DFT results

Formula	Space group	System	Functional	Electron affinity [eV]
InGa2PAs2 (11-20) surface	P3m1, no. 156	10.3 Å thick film	r2SCAN	4.0